Simulation summary

Crystal	Symmetry	System	Functional	Remark	Result	experiment
Ba2GeO3	P63	-	DFT (r2SCAN)	-	calculated band gap 2.75 eV	-
TaAuSbS5	P-1	-	r2SCAN+rVV10	-	density 6.09 g/cm³; energy above competing phases 86 meV/atom; cohesive energy 4.30 eV/atom	-
ordered Cs0.5Li0.5Cl	P3121	-	PBE0	-	volume 32.4 Å³/atom	-
MoRuAu2O6	P3	-	DFT (r2SCAN)	-	energy of formation -1.14 eV/atom	-
NiMg3Sb	P63/m	-	r2SCAN+rVV10	-	volume 20.9 Å³/atom	-
AlSi6	R-3m	-	DFT (r2SCAN)	-	energy of formation 0.13 eV/atom	-
CoCs2O3	Cmcm	-	hybrid DFT (HSE06)	-	calculated band gap 3.06 eV	-
GaCo8Mn8Ti15	R3m	-	DFT (r2SCAN)	-	bulk modulus 173 GPa	-
wurtzite AlAs	P63mc	no spin	r2SCAN+rVV10	-	energy of formation -0.60 eV/atom	AlAs (F-43m): formation enthalpy -27.8 kcal/mol (298 K)
Co2MoTiGe2	I-42d	-	r2SCAN+rVV10	-	volume 14.4 Å³/atom	-
Ba2HF3	Pn-3m	-	G0W0 with the Bethe-Salpeter equation (from r2SCAN)	-	energy of the lowest direct exciton by G0W0 and the Bethe-Salpeter equation 5.13 eV	-
TaFe2As3	P63/mmc	-	r2SCAN+rVV10	-	volume 15.8 Å³/atom	-
NdCsTe4	P4/nbm	-	hybrid DFT (HSE06)	4f levels left out	calculated least direct gap 1.51 eV; calculated band gap with spin-orbit coupling 0.75 eV	-
CoMnPr2C2	P42/mcm	-	DFT (r2SCAN)	-	energy of formation -0.20 eV/atom	-
RhCo3Fe3Mn	P4/mbm	-	DFT (r2SCAN)	-	largest atomic moment 3.54 μB; magnetisation 2.27 T; size of the spin polarisation at Fermi level 50 %; lead of parallel spins over the best other order 150.4 meV per magnetic atom	-
Be26Si3P16	C222	-	DFT (r2SCAN)	-	bulk modulus 95 GPa	-
LiB2C5N	Imm2	-	DFT (r2SCAN)	-	energy of formation -0.39 eV/atom	-
Al6O10	P-1	-	DFT (r2SCAN)	-	volume 8.6 Å³/atom	-
TiGaSn	P4/nmm	-	DFT (r2SCAN)	-	energy of formation -0.33 eV/atom	-
CoAl2Si	C2/m	-	DFT (r2SCAN)	-	net moment 0.00 μB/atom	-
CsTaSeS2	Cmc21	(010) surface	r2SCAN+rVV10	-	ionization energy 4.56 eV	-
CuNi2CrO6	P1	-	r2SCAN+U	the magnetic order is undecided	net moment 0.23 μB/atom	-
CuBa2Se3	Immm	-	DFT (r2SCAN)	-	net moment 0.00 μB/atom	-
PdCu3O4	Pmmm	-	r2SCAN+U	-	bulk modulus 168 GPa	-
PtMn5As2	C2	-	r2SCAN+rVV10	-	net moment 0.00 μB/atom	-
NbNi3O6	P21/c	-	r2SCAN+U	-	energy of formation -1.75 eV/atom	-
Fe5Mn	F-43m	-	revTPSS	-	volume 11.4 Å³/atom	-
AlHgSiSb3	Pm	-	r2SCAN+rVV10	-	energy of formation -0.03 eV/atom	-
InAu2LaO4	P212121	-	DFT (r2SCAN)	-	volume 16.4 Å³/atom	-
Bi12Rh3Fe	R-3	-	r2SCAN+rVV10	-	volume 28.0 Å³/atom	-
NiSnSb2S6	C2/m	-	r2SCAN+rVV10	-	volume 20.7 Å³/atom	-
ZnBaSbTe4	Pm	-	DFT (r2SCAN)	-	energy of formation -0.78 eV/atom	-